Q: What does DFT-r2SCAN give for Nb4Ru (R-3m)?
A: The bulk modulus is 208 GPa.